crystal & space group & case & functional & remark & result \\
\hline
anatase (TiO2) & - & Sb substituting for Ti, Δμi = 0 for all elements, relative to the elemental phases & rev-vdW-DF2 with HSE06 band edges & not checked against measurements & defect formation energy with EF halfway between the VBM and CBM 4.85 eV; defect charge state q (EF at midgap) 1 e \\
zinc-blende CdS & F-43m & interstitial Cu, with the pure elements as reservoirs & r²SCAN with HSE06 band edges & a lower state may be missing; not checked against measurements & defect formation energy with EF halfway between the VBM and CBM 0.54 eV; defect charge state q (EF at midgap) 1 e \\
WO3 & P21/c & Ru on W's site, with the pure elements as reservoirs & HSE06 & a hybrid suits this metal reservoir poorly; not checked against measurements & defect formation energy with EF halfway between the VBM and CBM 6.62 eV; defect charge state q (EF at midgap) -1 e; defect formation energy of the +2 charge state for EF at the valence band edge 5.17 eV; defect formation energy of the +1 charge state for EF at the valence band edge 5.89 eV; defect formation energy of the 0 charge state for EF at the valence band edge 6.84 eV; defect formation energy of the -1 charge state for EF at the valence band edge 8.18 eV \\
cubic BP & - & As substituting for B, Δμi = 0 for all elements, relative to the elemental phases & HSE06 & not checked against measurements & defect formation energy with EF halfway between the VBM and CBM 4.36 eV; defect charge state q (EF at midgap) 2 e; defect formation energy of the +2 charge state for EF at the valence band edge 2.40 eV; defect formation energy of the +1 charge state for EF at the valence band edge 3.40 eV; defect formation energy of the 0 charge state for EF at the valence band edge 4.87 eV \\